Q: What does r2SCAN give for Ga₆CoCa (space group P4/mmm)?
A: The electric field gradient Vzz at Ca is 2.21 ×10²¹ V/m², the Ca quadrupolar asymmetry parameter ηQ is 0.00, the modulus of the calcium nuclear quadrupole coupling e²Qq/h is 2.18 MHz, the maximum calcium nuclear quadrupole resonance (NQR) frequency is 0.467 MHz, the electric field gradient Vzz at Co is -0.37 ×10²¹ V/m² and the Co quadrupolar asymmetry parameter ηQ is 0.00.

Q: What does r2SCAN give for Rh₄MgCa₂P₃ (space group P-4m2)?
A: The electric field gradient Vzz at Ca is 1.65 ×10²¹ V/m², the Ca quadrupolar asymmetry parameter ηQ is 0.15, the modulus of the calcium nuclear quadrupole coupling e²Qq/h is 1.63 MHz, the maximum calcium nuclear quadrupole resonance (NQR) frequency is 0.348 MHz, the electric field gradient Vzz at Mg is -0.21 ×10²¹ V/m² and the Mg quadrupolar asymmetry parameter ηQ is 0.00.

Task: estimate the r2SCAN result for Cu₃GeS₄ (space group Pmn2₁).
Answer: electric field gradient Vzz at Ge -0.23 ×10²¹ V/m², Ge quadrupolar asymmetry parameter ηQ 0.81, modulus of the germanium nuclear quadrupole coupling e²Qq/h 1.09 MHz and maximum germanium nuclear quadrupole resonance (NQR) frequency 0.172 MHz

Q: What does r2SCAN+U give for MnNiMg₃₀O₃₂ (space group P4/mmm)?
A: The electric field gradient Vzz at Ni is -3.00 ×10²¹ V/m², the Ni quadrupolar asymmetry parameter ηQ is 0.00, the modulus of the nickel nuclear quadrupole coupling e²Qq/h is 11.8 MHz, the maximum nickel nuclear quadrupole resonance (NQR) frequency is 5.88 MHz, the electric field gradient Vzz at Mn is 0.56 ×10²¹ V/m² and the Mn quadrupolar asymmetry parameter ηQ is 0.00.

Task: estimate the r2SCAN+rVV10 result for C₁₅H₁₂Ag₂N₄O₆S (space group P-1).
Answer: electric field gradient Vzz at S -20.1 ×10²¹ V/m², S quadrupolar asymmetry parameter ηQ 0.60, modulus of the sulfur nuclear quadrupole coupling e²Qq/h 33.7 MHz and maximum sulfur nuclear quadrupole resonance (NQR) frequency 17.8 MHz

Task: estimate the r2SCAN result for La2Ni6GaSi (space group C2/m).
Answer: electric field gradient Vzz at La -5.00 ×10²¹ V/m², La quadrupolar asymmetry parameter ηQ 0.61, modulus of the lanthanum nuclear quadrupole coupling e²Qq/h 24.9 MHz, maximum lanthanum nuclear quadrupole resonance (NQR) frequency 5.13 MHz, electric field gradient Vzz at Ga -9.03 ×10²¹ V/m² and Ga quadrupolar asymmetry parameter ηQ 0.39

Task: estimate the r2SCAN result for KBiO3 (space group Pn-3).
Answer: electric field gradient Vzz at Bi 10.5 ×10²¹ V/m², Bi quadrupolar asymmetry parameter ηQ 0.12, modulus of the bismuth nuclear quadrupole coupling e²Qq/h 108 MHz and maximum bismuth nuclear quadrupole resonance (NQR) frequency 17.9 MHz

Q: What does r2SCAN+rVV10 give for Ba12InC18H4 (space group C2/m)?
A: The electric field gradient Vzz at In is 0.23 ×10²¹ V/m², the In quadrupolar asymmetry parameter ηQ is 0.05, the modulus of the indium nuclear quadrupole coupling e²Qq/h is 4.33 MHz and the maximum indium nuclear quadrupole resonance (NQR) frequency is 0.722 MHz.

Q: What does r2SCAN+rVV10 give for Bi₂Te₃ (bismuth(III) telluride) (space group P-3m1)?
A: The electric field gradient Vzz at Bi is 1.99 ×10²¹ V/m², the Bi quadrupolar asymmetry parameter ηQ is 0.00, the modulus of the bismuth nuclear quadrupole coupling e²Qq/h is 20.3 MHz and the maximum bismuth nuclear quadrupole resonance (NQR) frequency is 3.38 MHz.

Q: What does r2SCAN+rVV10 give for Na2Ag2UTe4 (space group C2/m)?
A: The electric field gradient Vzz at Na is 0.48 ×10²¹ V/m², the Na quadrupolar asymmetry parameter ηQ is 0.24, the modulus of the sodium nuclear quadrupole coupling e²Qq/h is 1.22 MHz, the maximum sodium nuclear quadrupole resonance (NQR) frequency is 0.613 MHz, the electric field gradient Vzz at Ag is 1.49 ×10²¹ V/m² and the Ag quadrupolar asymmetry parameter ηQ is 0.80.

Task: estimate the r2SCAN+rVV10 result for AmNaFr₂Br₆ (space group Fm-3m).
Answer: electric field gradient Vzz at Fr -0.60 ×10²¹ V/m², Fr quadrupolar asymmetry parameter ηQ 0.00, electric field gradient Vzz at Na -0.015 ×10²¹ V/m², Na quadrupolar asymmetry parameter ηQ 0.00, modulus of the sodium nuclear quadrupole coupling e²Qq/h 0.037 MHz and maximum sodium nuclear quadrupole resonance (NQR) frequency 0.019 MHz

Task: estimate the r2SCAN result for PtRhRu (space group I4mm).
Answer: electric field gradient Vzz at Ru -1.45 ×10²¹ V/m², Ru quadrupolar asymmetry parameter ηQ 0.00, modulus of the ruthenium nuclear quadrupole coupling e²Qq/h 16.2 MHz, maximum ruthenium nuclear quadrupole resonance (NQR) frequency 4.85 MHz, electric field gradient Vzz at Rh -1.33 ×10²¹ V/m² and Rh quadrupolar asymmetry parameter ηQ 0.00

Q: What does r2SCAN give for Ca3Pd3Tl2Pb (space group Amm2)?
A: The electric field gradient Vzz at Tl is 4.16 ×10²¹ V/m², the Tl quadrupolar asymmetry parameter ηQ is 0.71, the electric field gradient Vzz at Pb is -16.6 ×10²¹ V/m² and the Pb quadrupolar asymmetry parameter ηQ is 0.50.

Task: estimate the r2SCAN+rVV10 result for Cs2IrI2Cl4 (space group I4/mmm).
Answer: electric field gradient Vzz at Cs 1.89 ×10²¹ V/m², Cs quadrupolar asymmetry parameter ηQ 0.00, modulus of the cesium nuclear quadrupole coupling e²Qq/h 0.157 MHz, maximum cesium nuclear quadrupole resonance (NQR) frequency 0.034 MHz, electric field gradient Vzz at I 59.6 ×10²¹ V/m² and I quadrupolar asymmetry parameter ηQ 0.00

Q: What does r2SCAN give for Mo₂WNb (space group Immm)?
A: The electric field gradient Vzz at Nb is 1.61 ×10²¹ V/m², the Nb quadrupolar asymmetry parameter ηQ is 0.51, the modulus of the niobium nuclear quadrupole coupling e²Qq/h is 12.4 MHz, the maximum niobium nuclear quadrupole resonance (NQR) frequency is 2.03 MHz, the electric field gradient Vzz at W is 5.73 ×10²¹ V/m² and the W quadrupolar asymmetry parameter ηQ is 0.11.

Q: What does r2SCAN give for ZnSr₆Ba₃ (space group P-3m1)?
A: The electric field gradient Vzz at Zn is -2.68 ×10²¹ V/m², the Zn quadrupolar asymmetry parameter ηQ is 0.00, the modulus of the zinc nuclear quadrupole coupling e²Qq/h is 7.90 MHz and the maximum zinc nuclear quadrupole resonance (NQR) frequency is 2.37 MHz.

Task: estimate the r2SCAN result for PbCa₄S₅ (space group C2/m).
Answer: electric field gradient Vzz at Pb -2.07 ×10²¹ V/m² and Pb quadrupolar asymmetry parameter ηQ 0.38

Q: What does r2SCAN give for Sr3(BO3)2 (space group Pnnm)?
A: The electric field gradient Vzz at B is 2.69 ×10²¹ V/m², the B quadrupolar asymmetry parameter ηQ is 0.05, the modulus of the boron nuclear quadrupole coupling e²Qq/h is 2.64 MHz and the maximum boron nuclear quadrupole resonance (NQR) frequency is 1.32 MHz.

Q: What does r2SCAN give for Sn₂Au₃Sb (space group C2/c)?
A: The electric field gradient Vzz at Sn is -11.1 ×10²¹ V/m², the Sn quadrupolar asymmetry parameter ηQ is 0.54, the electric field gradient Vzz at Sb is -17.6 ×10²¹ V/m², the Sb quadrupolar asymmetry parameter ηQ is 0.77, the modulus of the antimony nuclear quadrupole coupling e²Qq/h is 232 MHz and the maximum antimony nuclear quadrupole resonance (NQR) frequency is 63.7 MHz.

Task: estimate the r2SCAN result for FrScC₂O₆ (space group C2/c).
Answer: electric field gradient Vzz at Fr 14.8 ×10²¹ V/m², Fr quadrupolar asymmetry parameter ηQ 0.77, electric field gradient Vzz at Sc -2.65 ×10²¹ V/m², Sc quadrupolar asymmetry parameter ηQ 0.13, modulus of the scandium nuclear quadrupole coupling e²Qq/h 14.1 MHz and maximum scandium nuclear quadrupole resonance (NQR) frequency 3.01 MHz

Q: What does r2SCAN give for AlPd₂Ba₅O₁₁ (space group Pnma)?
A: The electric field gradient Vzz at Al is -2.00 ×10²¹ V/m², the Al quadrupolar asymmetry parameter ηQ is 0.62, the modulus of the aluminum nuclear quadrupole coupling e²Qq/h is 7.09 MHz and the maximum aluminum nuclear quadrupole resonance (NQR) frequency is 2.00 MHz.

Q: What does r2SCAN+rVV10 give for PaSr₂Tl₃Te₆ (space group C2/m)?
A: The electric field gradient Vzz at Sr is 1.00 ×10²¹ V/m², the Sr quadrupolar asymmetry parameter ηQ is 0.69, the modulus of the strontium nuclear quadrupole coupling e²Qq/h is 7.40 MHz, the maximum strontium nuclear quadrupole resonance (NQR) frequency is 1.18 MHz, the electric field gradient Vzz at Pa is -5.56 ×10²¹ V/m² and the Pa quadrupolar asymmetry parameter ηQ is 0.85.

Q: What does r2SCAN+rVV10 give for C₈H₁₀BaN₂O₇ (space group C2/c)?
A: The electric field gradient Vzz at Ba is 5.62 ×10²¹ V/m², the Ba quadrupolar asymmetry parameter ηQ is 0.16, the modulus of the barium nuclear quadrupole coupling e²Qq/h is 32.1 MHz, the maximum barium nuclear quadrupole resonance (NQR) frequency is 16.1 MHz, the electric field gradient Vzz at N is -8.31 ×10²¹ V/m² and the N quadrupolar asymmetry parameter ηQ is 0.09.

Q: What does r2SCAN+rVV10 give for RbCdAuS2 (space group Pcca)?
A: The electric field gradient Vzz at Rb is 2.98 ×10²¹ V/m², the Rb quadrupolar asymmetry parameter ηQ is 0.02, the modulus of the rubidium nuclear quadrupole coupling e²Qq/h is 9.62 MHz, the maximum rubidium nuclear quadrupole resonance (NQR) frequency is 4.81 MHz, the electric field gradient Vzz at Cd is 8.52 ×10²¹ V/m² and the Cd quadrupolar asymmetry parameter ηQ is 0.05.